[r2SCAN+rVV10] K2InTe2 in No. 36: spectral width of the hyperbolic regime = 1.26 eV, mean imaginary part of the interband dielectric function from 800 to 2500 nm = 0.04
[r2SCAN] La3Ir2In3 in No. 189: spectral width of the hyperbolic regime = 0.00 eV, mean imaginary part of the interband dielectric function from 800 to 2500 nm = 44
[r2SCAN] LaYPdAu in No. 38: spectral width of the hyperbolic regime = 0.00 eV, mean imaginary part of the interband dielectric function from 800 to 2500 nm = 34
[r2SCAN] Ca2Ag3Al2 in No. 12: spectral width of the hyperbolic regime = 0.00 eV, mean imaginary part of the interband dielectric function from 800 to 2500 nm = 41
[r2SCAN] Ag4Zn8In in Pmm2: spectral width of the hyperbolic regime = 0.00 eV, mean imaginary part of the interband dielectric function from 800 to 2500 nm = 54
[r2SCAN] KRuRhAs2 in I-4m2: spectral width of the hyperbolic regime = 0.04 eV, mean imaginary part of the interband dielectric function from 800 to 2500 nm = 5.3
[r2SCAN] Ba2Pt4InAs3 in No. 115: spectral width of the hyperbolic regime = 0.00 eV, mean imaginary part of the interband dielectric function from 800 to 2500 nm = 32
[r2SCAN] Mg12PdIn3 in No. 123: spectral width of the hyperbolic regime = 0.00 eV, mean imaginary part of the interband dielectric function from 800 to 2500 nm = 59
[r2SCAN] Sr3Pd8In in No. 160: spectral width of the hyperbolic regime = 0.00 eV, mean imaginary part of the interband dielectric function from 800 to 2500 nm = 40
[r2SCAN] YCoAl4 in No. 51: spectral width of the hyperbolic regime = 0.00 eV, mean imaginary part of the interband dielectric function from 800 to 2500 nm = 31
[r2SCAN] NiCu3 in No. 187: spectral width of the hyperbolic regime = 0.00 eV, mean imaginary part of the interband dielectric function from 800 to 2500 nm = 31
[r2SCAN] Mg4NiSb in Immm: spectral width of the hyperbolic regime = 0.00 eV, mean imaginary part of the interband dielectric function from 800 to 2500 nm = 28
[r2SCAN] La2PdZn3 in No. 25: spectral width of the hyperbolic regime = 0.00 eV, mean imaginary part of the interband dielectric function from 800 to 2500 nm = 51
[r2SCAN] Ti2AgAu in Pmma: spectral width of the hyperbolic regime = 0.00 eV, mean imaginary part of the interband dielectric function from 800 to 2500 nm = 28
[r2SCAN] TmSnGe in No. 63: spectral width of the hyperbolic regime = 0.00 eV, mean imaginary part of the interband dielectric function from 800 to 2500 nm = 32
[r2SCAN] La6ZnSi2 in No. 71: spectral width of the hyperbolic regime = 0.00 eV, mean imaginary part of the interband dielectric function from 800 to 2500 nm = 42
[r2SCAN] Ti6InSb2 in No. 189: spectral width of the hyperbolic regime = 0.00 eV, mean imaginary part of the interband dielectric function from 800 to 2500 nm = 39
[r2SCAN] Nb4SnC2Sb in No. 187: spectral width of the hyperbolic regime = 0.00 eV, mean imaginary part of the interband dielectric function from 800 to 2500 nm = 40
[r2SCAN] PdRhO2 delafossite: spectral width of the hyperbolic regime = 0.56 eV, mean imaginary part of the interband dielectric function from 800 to 2500 nm = 7.0
[r2SCAN] Mg2HfTaN4 in No. 10: spectral width of the hyperbolic regime = 0.47 eV, mean imaginary part of the interband dielectric function from 800 to 2500 nm = 1.1
[r2SCAN] La2Zn in No. 62: spectral width of the hyperbolic regime = 0.00 eV, mean imaginary part of the interband dielectric function from 800 to 2500 nm = 57
[r2SCAN] CuIn3 in No. 62: spectral width of the hyperbolic regime = 0.00 eV, mean imaginary part of the interband dielectric function from 800 to 2500 nm = 94
[r2SCAN] CaPd3P2 in No. 12: spectral width of the hyperbolic regime = 0.00 eV, mean imaginary part of the interband dielectric function from 800 to 2500 nm = 38
[r2SCAN+rVV10] La8P3Se4F in No. 166: spectral width of the hyperbolic regime = 0.00 eV, mean imaginary part of the interband dielectric function from 800 to 2500 nm = 14
[r2SCAN] Ni12CuB5 in No. 71: spectral width of the hyperbolic regime = 0.00 eV, mean imaginary part of the interband dielectric function from 800 to 2500 nm = 63
[r2SCAN] SrPt2Zn in No. 166: spectral width of the hyperbolic regime = 0.00 eV, mean imaginary part of the interband dielectric function from 800 to 2500 nm = 37
[r2SCAN+rVV10] La6As3P2S in No. 12: spectral width of the hyperbolic regime = 0.00 eV, mean imaginary part of the interband dielectric function from 800 to 2500 nm = 1.1
[r2SCAN] Ca3Ga3Al in No. 12: spectral width of the hyperbolic regime = 0.00 eV, mean imaginary part of the interband dielectric function from 800 to 2500 nm = 27
[r2SCAN] Ti5Ta2Rh in No. 42: spectral width of the hyperbolic regime = 0.00 eV, mean imaginary part of the interband dielectric function from 800 to 2500 nm = 55
[r2SCAN] CaPtZn2Si in No. 44: spectral width of the hyperbolic regime = 0.00 eV, mean imaginary part of the interband dielectric function from 800 to 2500 nm = 32
[r2SCAN] Sr2Pd4SnSb3 in P-4m2: spectral width of the hyperbolic regime = 0.00 eV, mean imaginary part of the interband dielectric function from 800 to 2500 nm = 28
[r2SCAN] PdAgAu2 in No. 123: spectral width of the hyperbolic regime = 0.00 eV, mean imaginary part of the interband dielectric function from 800 to 2500 nm = 15